First-principles data

r2SCAN gives PtIrLaP2 in #129 a number of electrons in occupied 5d states per Pt atom of 8.9, a barycentre of the filled part of the Pt 5d band referenced to the Fermi energy of -3.67 eV, a number of electrons in occupied 3p states per P atom of 3.5 and a barycentre of the filled part of the P 3p band referenced to the Fermi energy of -4.77 eV.
r2SCAN predicts that TmNiIn in P-62m has a real part of the relative permittivity at 633 nm of 1.4 and an imaginary part of the dielectric function at 633 nm of 17.